Relaxed structures from a DFT study of Pb on Si's site at the 90° Shockley partial in Si (Fd-3m)

They can include metastable forms and reference structures, such as a clean host or a free molecule. Learned potentials proposed many of the starting structures, and made any amorphous part.

The defect in the dipole's cell (PbSi575, charge +2), relaxed in r2SCAN:
576
Lattice="18.8433 -18.9121 -0.0004 21.0148 18.9121 -0.0003 0 0 15.3992" pbc="T T T"
Si 23.082 -12.99 0.047
Si 18.668 -12.203 0.042
Si 25.257 -12.157 0.037
Si 11.949 -9.81 0.034
Si 14.182 -9.024 0
Si 9.707 -5.783 0.049
Si 30.714 6.008 0.045
Si 26.256 9.066 0
Si 28.493 9.87 0.034
Si 15.171 12.168 0.037
Si 21.759 12.213 0.044
Si 17.349 12.993 0.047
Si 21.011 -16.15 0.107
Si 16.559 -15.351 0.096
Si 16.451 -12.988 0.05
Si 7.475 -6.646 0.054
Si 9.697 -3.369 0.07
Si 31.782 -2.87 0.128
Si 5.071 -2.746 0.113
Si 35.362 2.75 0.111
Si 8.649 2.895 0.131
Pb 30.698 3.362 0.09
Si 4.347 3.568 0.106
Si 32.974 6.716 0.052
Si 23.974 12.999 0.052
Si 17.248 15.345 0.105
Si 23.873 15.361 0.099
Si 19.425 16.16 0.109
Si 37.949 -0.393 0.201
Si 2.485 0.403 0.2
Si 4.74 -0.391 0.266
Si 35.69 0.394 0.267
Si 31.347 -0.584 0.538
Si 9.09 0.618 0.534
Si 29.065 -0.606 1.416
Si 11.36 0.626 1.422
Si 15.743 -0.395 1.685
Si 22.407 -0.386 1.749
Si 18.003 0.394 1.746
Si 24.664 0.403 1.689
Si 26.372 -5.921 1.839
Si 26.435 -3.582 1.799
Si 13.149 -3.47 1.823
Si 19.897 -3.539 1.823
Si 28.652 -2.891 1.78
Si 15.448 -2.741 1.815
Si 22.131 -2.737 1.812
Si 18.283 2.744 1.81
Si 24.932 2.754 1.833
Si 11.777 2.908 1.78
Si 20.516 3.55 1.821
Si 27.217 3.485 1.842
Si 13.99 3.594 1.796
Si 14.054 5.933 1.84
Si 15.295 -9.831 1.93
Si 21.946 -9.841 1.917
Si 28.521 -9.798 1.862
Si 17.526 -9.052 1.918
Si 24.143 -9.036 1.905
Si 30.74 -6.788 1.856
Si 17.558 -6.687 1.874
Si 24.165 -6.691 1.863
Si 19.79 -5.9 1.864
Si 13.086 -5.849 1.879
Si 20.633 5.911 1.865
Si 27.335 5.87 1.874
Si 16.26 6.701 1.861
Si 22.864 6.702 1.873
Si 9.687 6.799 1.857
Si 16.284 9.047 1.906
Si 22.902 9.067 1.919
Si 11.906 9.808 1.861
Si 18.482 9.85 1.918
Si 25.132 9.851 1.931
Si 17.699 -16.141 2.03
Si 19.899 -15.349 2.023
Si 13.089 -13.008 1.986
Si 19.784 -12.991 1.973
Si 15.318 -12.205 1.969
Si 21.984 -12.198 1.965
Si 10.815 -9.013 1.963
Si 10.828 -6.612 1.964
Si 32.92 -5.98 1.965
Si 6.32 -5.88 1.986
Si 32.859 -3.647 2.04
Si 6.246 -3.509 2.025
Si 35.001 -2.777 2.044
Si 8.469 -2.648 2.031
Si 5.441 2.768 2.041
Si 34.236 3.53 2.05
Si 7.571 3.66 2.042
Si 7.507 5.992 1.969
Si 29.581 6.684 1.984
Si 29.598 9.074 1.979
Si 18.447 12.206 1.967
Si 25.11 12.223 1.972
Si 20.645 13.002 1.975
Si 20.537 15.36 2.026
Si 22.737 16.152 2.032
Si 1.413 -0.399 2.119
Si 39.021 0.41 2.12
Si 34.645 -0.437 2.223
Si 5.808 0.421 2.214
Si 32.081 2.59 2.207
Si 8.087 -0.312 2.395
Si 32.37 0.261 2.437
Si 12.373 -0.305 3.416
Si 28.049 0.317 3.413
Si 25.753 -0.393 3.584
Si 14.666 0.405 3.586
Si 29.648 -3.751 3.732
Si 16.55 -3.537 3.747
Si 23.204 -3.526 3.739
Si 18.809 -2.752 3.743
Si 25.426 -2.737 3.714
Si 12.025 -2.645 3.74
Si 19.078 -0.399 3.679
Si 21.331 0.407 3.68
Si 14.996 2.748 3.715
Si 28.399 2.656 3.732
Si 17.217 3.537 3.738
Si 10.775 3.756 3.729
Si 18.639 -9.836 3.848
Si 25.225 -9.824 3.836
Si 20.854 -9.046 3.837
Si 27.423 -9.05 3.788
Si 14.197 -6.664 3.808
Si 20.885 -6.685 3.793
Si 27.425 -6.731 3.769
Si 29.645 -6.055 3.769
Si 16.45 -5.901 3.794
Si 23.099 -5.884 3.782
Si 21.592 2.761 3.75
Si 23.843 3.551 3.758
Si 17.326 5.895 3.783
Si 23.97 5.915 3.795
Si 10.779 6.061 3.772
Si 12.999 6.738 3.768
Si 19.54 6.697 3.793
Si 26.225 6.681 3.806
Si 13.003 9.059 3.789
Si 19.575 9.058 3.839
Si 15.201 9.833 3.833
Si 21.79 9.851 3.848
Si 16.457 -12.983 3.902
Si 23.081 -12.991 3.896
Si 18.673 -12.198 3.892
Si 25.257 -12.159 3.886
Si 11.929 -9.842 3.884
Si 14.168 -9.045 3.85
Si 7.473 -6.636 3.912
Si 9.707 -5.781 3.901
Si 9.697 -3.368 3.921
Si 30.723 5.804 3.895
Si 32.951 6.672 3.905
Si 26.256 9.064 3.852
Si 28.487 9.885 3.897
Si 15.171 12.169 3.886
Si 21.758 12.213 3.895
Si 17.349 12.995 3.899
Si 23.974 12.999 3.903
Si 23.873 15.361 3.949
Si 21.01 -16.151 3.957
Si 16.586 -15.343 3.958
Si 31.78 -2.908 3.988
Si 5.071 -2.746 3.963
Si 35.398 2.763 3.979
Si 8.649 2.895 3.979
Si 30.736 3.383 3.959
Si 4.346 3.567 3.955
Si 17.248 15.348 3.962
Si 19.426 16.16 3.96
Si 4.74 -0.391 4.115
Si 37.955 -0.393 4.054
Si 2.485 0.403 4.05
Si 35.701 0.401 4.121
Si 31.336 -0.638 4.408
Si 9.09 0.618 4.384
Si 29.059 -0.62 5.269
Si 11.359 0.626 5.272
Si 15.741 -0.397 5.536
Si 24.678 0.407 5.533
Si 26.431 -3.586 5.648
Si 28.645 -2.902 5.63
Si 22.415 -0.383 5.596
Si 18.001 0.393 5.597
Si 11.775 2.908 5.63
Si 13.988 3.595 5.646
Si 28.521 -9.798 5.712
Si 30.74 -6.788 5.706
Si 17.558 -6.688 5.723
Si 24.165 -6.691 5.713
Si 13.084 -5.853 5.729
Si 19.791 -5.899 5.713
Si 26.37 -5.924 5.688
Si 13.148 -3.473 5.672
Si 19.901 -3.538 5.671
Si 15.446 -2.742 5.665
Si 22.136 -2.734 5.66
Si 18.278 2.744 5.663
Si 24.972 2.753 5.663
Si 20.51 3.549 5.675
Si 27.275 3.486 5.665
Si 14.054 5.933 5.689
Si 20.632 5.911 5.715
Si 27.341 5.867 5.725
Si 16.259 6.702 5.71
Si 22.864 6.703 5.724
Si 9.687 6.798 5.707
Si 11.906 9.808 5.712
Si 13.091 -13.014 5.834
Si 19.786 -12.989 5.824
Si 15.318 -12.207 5.82
Si 21.985 -12.197 5.815
Si 15.293 -9.835 5.78
Si 21.946 -9.841 5.767
Si 17.524 -9.053 5.767
Si 10.814 -9.021 5.811
Si 24.144 -9.037 5.755
Si 10.827 -6.617 5.812
Si 32.923 -5.99 5.82
Si 6.318 -5.876 5.84
Si 7.508 5.992 5.818
Si 29.598 6.635 5.808
Si 16.284 9.047 5.755
Si 29.61 9.041 5.81
Si 22.901 9.067 5.77
Si 25.132 9.85 5.781
Si 18.481 9.851 5.768
Si 18.446 12.207 5.818
Si 25.11 12.222 5.822
Si 20.645 13.002 5.825
Si 17.711 -16.14 5.887
Si 19.908 -15.347 5.878
Si 32.862 -3.661 5.898
Si 6.246 -3.506 5.877
Si 34.99 -2.759 5.892
Si 8.469 -2.647 5.882
Si 31.959 2.66 5.903
Si 5.443 2.768 5.889
Si 34.186 3.525 5.873
Si 7.573 3.661 5.891
Si 20.537 15.361 5.877
Si 22.737 16.152 5.882
Si 1.416 -0.399 5.97
Si 39.025 0.41 5.972
Si 34.624 -0.41 6.065
Si 5.809 0.422 6.063
Si 8.087 -0.311 6.245
Si 32.341 0.32 6.252
Si 12.371 -0.307 7.265
Si 28.051 0.316 7.265
Si 25.755 -0.393 7.434
Si 14.664 0.404 7.436
Si 19.081 -0.398 7.527
Si 21.336 0.408 7.526
Si 27.425 -9.048 7.638
Si 20.884 -6.686 7.643
Si 27.426 -6.728 7.618
Si 29.647 -6.052 7.619
Si 16.45 -5.901 7.643
Si 23.099 -5.885 7.632
Si 29.65 -3.747 7.582
Si 16.551 -3.537 7.596
Si 23.203 -3.526 7.589
Si 18.811 -2.751 7.592
Si 25.425 -2.737 7.564
Si 12.024 -2.647 7.589
Si 14.992 2.748 7.564
Si 28.399 2.658 7.585
Si 21.608 2.761 7.592
Si 17.21 3.538 7.587
Si 23.87 3.549 7.593
Si 10.774 3.756 7.58
Si 17.324 5.896 7.632
Si 23.974 5.914 7.643
Si 10.779 6.06 7.622
Si 12.999 6.738 7.618
Si 19.538 6.698 7.642
Si 13.003 9.058 7.639
Si 23.083 -12.99 7.746
Si 18.672 -12.2 7.742
Si 25.258 -12.157 7.736
Si 11.929 -9.846 7.734
Si 18.637 -9.837 7.697
Si 25.227 -9.823 7.685
Si 14.168 -9.046 7.7
Si 20.852 -9.047 7.686
Si 14.197 -6.665 7.658
Si 9.707 -5.785 7.749
Si 30.718 5.802 7.747
Si 26.228 6.679 7.656
Si 19.574 9.058 7.688
Si 26.258 9.06 7.7
Si 15.202 9.829 7.685
Si 21.788 9.852 7.698
Si 28.496 9.862 7.734
Si 15.173 12.162 7.739
Si 21.758 12.214 7.744
Si 17.346 13 7.747
Si 21.021 -16.149 7.807
Si 16.563 -15.347 7.796
Si 16.455 -12.985 7.75
Si 7.477 -6.651 7.754
Si 9.697 -3.371 7.77
Si 31.778 -2.889 7.828
Si 5.071 -2.742 7.813
Si 35.363 2.76 7.811
Si 8.648 2.895 7.83
Si 30.729 3.386 7.77
Si 4.355 3.569 7.805
Si 32.949 6.667 7.752
Si 23.973 13 7.752
Si 17.242 15.356 7.807
Si 23.874 15.361 7.798
Si 19.422 16.162 7.809
Si 37.949 -0.391 7.9
Si 2.488 0.405 7.9
Si 4.742 -0.389 7.966
Si 35.691 0.403 7.967
Si 31.34 -0.61 8.239
Si 9.09 0.619 8.234
Si 29.065 -0.618 9.12
Si 11.359 0.626 9.122
Si 15.741 -0.397 9.383
Si 22.414 -0.384 9.445
Si 18.001 0.393 9.443
Si 24.676 0.407 9.382
Si 26.371 -5.923 9.538
Si 26.433 -3.584 9.498
Si 13.148 -3.473 9.521
Si 19.9 -3.538 9.521
Si 28.648 -2.9 9.48
Si 15.446 -2.742 9.514
Si 22.135 -2.734 9.509
Si 18.279 2.744 9.506
Si 24.972 2.753 9.513
Si 11.775 2.908 9.481
Si 20.511 3.55 9.513
Si 27.275 3.485 9.518
Si 13.988 3.595 9.497
Si 14.053 5.934 9.54
Si 15.293 -9.835 9.629
Si 21.947 -9.84 9.616
Si 28.521 -9.798 9.561
Si 17.524 -9.053 9.617
Si 24.144 -9.036 9.604
Si 30.739 -6.789 9.556
Si 17.558 -6.688 9.573
Si 24.165 -6.691 9.562
Si 13.084 -5.853 9.578
Si 19.79 -5.899 9.563
Si 20.632 5.911 9.562
Si 27.341 5.866 9.578
Si 16.259 6.701 9.562
Si 22.864 6.703 9.57
Si 9.688 6.798 9.557
Si 16.284 9.046 9.607
Si 22.901 9.068 9.617
Si 11.906 9.807 9.561
Si 18.481 9.851 9.616
Si 25.131 9.851 9.628
Si 17.712 -16.14 9.721
Si 19.909 -15.347 9.719
Si 13.092 -13.014 9.682
Si 19.786 -12.989 9.673
Si 15.318 -12.207 9.669
Si 21.986 -12.197 9.664
Si 10.814 -9.021 9.659
Si 10.827 -6.617 9.661
Si 32.921 -5.985 9.666
Si 6.319 -5.876 9.68
Si 32.858 -3.654 9.739
Si 6.246 -3.506 9.722
Si 34.988 -2.758 9.742
Si 8.469 -2.647 9.73
Si 31.96 2.658 9.708
Si 5.443 2.769 9.743
Si 34.186 3.525 9.721
Si 7.573 3.661 9.743
Si 7.508 5.991 9.669
Si 29.598 6.634 9.661
Si 29.61 9.041 9.66
Si 18.446 12.207 9.665
Si 25.11 12.223 9.67
Si 20.645 13.003 9.674
Si 20.537 15.361 9.724
Si 22.737 16.152 9.73
Si 1.415 -0.399 9.817
Si 39.025 0.411 9.817
Si 34.623 -0.409 9.915
Si 5.809 0.422 9.915
Si 8.087 -0.311 10.095
Si 32.34 0.322 10.098
Si 12.373 -0.305 11.115
Si 28.046 0.313 11.112
Si 25.751 -0.395 11.283
Si 14.666 0.405 11.285
Si 29.646 -3.755 11.431
Si 16.55 -3.537 11.445
Si 23.203 -3.527 11.438
Si 18.809 -2.752 11.441
Si 25.424 -2.739 11.414
Si 12.025 -2.645 11.438
Si 19.078 -0.399 11.375
Si 21.33 0.408 11.372
Si 14.996 2.748 11.414
Si 28.397 2.653 11.436
Si 21.592 2.761 11.434
Si 17.217 3.537 11.436
Si 23.843 3.552 11.427
Si 10.774 3.757 11.431
Si 18.639 -9.836 11.546
Si 25.225 -9.825 11.535
Si 27.423 -9.05 11.488
Si 14.168 -9.045 11.549
Si 20.854 -9.046 11.535
Si 14.197 -6.664 11.507
Si 20.885 -6.685 11.492
Si 27.424 -6.731 11.468
Si 29.645 -6.057 11.468
Si 16.45 -5.901 11.492
Si 23.099 -5.885 11.481
Si 17.326 5.895 11.482
Si 23.97 5.916 11.49
Si 10.779 6.061 11.472
Si 12.999 6.739 11.468
Si 19.54 6.697 11.491
Si 26.225 6.683 11.504
Si 13.003 9.059 11.49
Si 19.575 9.058 11.537
Si 26.256 9.065 11.548
Si 15.201 9.834 11.535
Si 21.79 9.851 11.547
Si 16.586 -15.344 11.634
Si 16.457 -12.983 11.599
Si 23.081 -12.991 11.596
Si 18.673 -12.198 11.591
Si 25.257 -12.159 11.586
Si 11.93 -9.842 11.583
Si 7.473 -6.637 11.597
Si 9.707 -5.781 11.597
Si 9.697 -3.368 11.619
Si 35.397 2.764 11.644
Si 30.737 3.38 11.582
Si 30.723 5.802 11.599
Si 32.951 6.671 11.6
Si 28.488 9.884 11.571
Si 15.171 12.169 11.588
Si 21.759 12.214 11.593
Si 17.348 12.997 11.595
Si 23.974 13 11.601
Si 23.873 15.361 11.648
Si 21.01 -16.151 11.657
Si 31.774 -2.898 11.673
Si 5.071 -2.746 11.662
Si 37.953 -0.393 11.746
Si 2.485 0.403 11.75
Si 8.649 2.895 11.681
Si 4.346 3.567 11.655
Si 17.247 15.35 11.651
Si 19.425 16.16 11.657
Si 4.74 -0.391 11.815
Si 35.701 0.405 11.812
Si 31.334 -0.624 12.081
Si 9.091 0.618 12.084
Si 29.055 -0.622 12.968
Si 11.36 0.626 12.972
Si 15.742 -0.395 13.234
Si 24.664 0.404 13.229
Si 26.429 -3.587 13.348
Si 28.646 -2.904 13.329
Si 22.406 -0.385 13.292
Si 18.003 0.394 13.295
Si 24.933 2.755 13.343
Si 11.777 2.908 13.33
Si 27.215 3.492 13.333
Si 13.99 3.594 13.346
Si 28.521 -9.797 13.412
Si 30.74 -6.787 13.407
Si 17.558 -6.687 13.422
Si 24.163 -6.693 13.412
Si 19.79 -5.9 13.412
Si 26.37 -5.925 13.387
Si 13.086 -5.849 13.427
Si 13.149 -3.47 13.371
Si 19.897 -3.538 13.37
Si 15.448 -2.74 13.364
Si 22.131 -2.736 13.358
Si 32.07 2.59 13.418
Si 18.283 2.744 13.359
Si 20.516 3.55 13.368
Si 14.054 5.933 13.389
Si 20.632 5.911 13.413
Si 27.334 5.874 13.427
Si 16.26 6.701 13.411
Si 22.864 6.702 13.421
Si 9.687 6.799 13.408
Si 11.906 9.809 13.412
Si 13.09 -13.009 13.53
Si 19.783 -12.991 13.523
Si 15.318 -12.205 13.518
Si 21.984 -12.198 13.514
Si 15.294 -9.832 13.479
Si 21.945 -9.842 13.466
Si 17.525 -9.052 13.466
Si 10.816 -9.013 13.507
Si 24.142 -9.038 13.454
Si 10.829 -6.611 13.51
Si 32.92 -5.979 13.517
Si 6.321 -5.88 13.534
Si 34.229 3.528 13.546
Si 7.507 5.992 13.519
Si 29.583 6.683 13.484
Si 16.284 9.047 13.455
Si 22.902 9.067 13.467
Si 29.6 9.073 13.491
Si 18.482 9.85 13.466
Si 25.132 9.852 13.478
Si 18.446 12.206 13.514
Si 25.11 12.223 13.52
Si 20.645 13.002 13.524
Si 17.699 -16.141 13.578
Si 19.899 -15.349 13.574
Si 32.859 -3.646 13.591
Si 6.247 -3.509 13.574
Si 34.999 -2.772 13.587
Si 8.469 -2.647 13.58
Si 5.441 2.768 13.591
Si 7.571 3.661 13.592
Si 20.537 15.361 13.574
Si 22.737 16.152 13.581
Si 1.413 -0.399 13.668
Si 39.021 0.409 13.668
Si 34.643 -0.429 13.756
Si 5.808 0.422 13.763
Si 8.087 -0.312 13.944
Si 32.373 0.291 13.923
Si 12.373 -0.306 14.965
Si 27.988 0.26 14.961
Si 25.711 -0.428 15.135
Si 14.666 0.404 15.135
Si 19.082 -0.396 15.227
Si 21.335 0.409 15.226
Si 27.425 -9.046 15.338
Si 20.878 -6.692 15.343
Si 27.428 -6.725 15.318
Si 29.649 -6.046 15.319
Si 16.457 -5.893 15.342
Si 23.091 -5.895 15.331
Si 29.656 -3.74 15.282
Si 16.554 -3.531 15.295
Si 23.187 -3.54 15.289
Si 25.404 -2.762 15.265
Si 18.813 -2.748 15.292
Si 12.025 -2.646 15.289
Si 28.164 2.588 15.271
Si 14.997 2.748 15.264
Si 21.603 2.762 15.291
Si 17.217 3.537 15.286
Si 23.86 3.552 15.292
Si 10.774 3.756 15.28
Si 17.326 5.895 15.332
Si 23.97 5.915 15.342
Si 10.779 6.06 15.321
Si 12.999 6.738 15.318
Si 19.54 6.697 15.342
Si 13.003 9.058 15.339
Si 18.634 -9.841 15.397
Si 25.226 -9.822 15.385
Si 20.849 -9.051 15.386
Si 14.205 -6.649 15.357
Si 26.221 6.685 15.355
Si 19.575 9.058 15.387
Si 15.201 9.833 15.384
Si 21.79 9.851 15.397
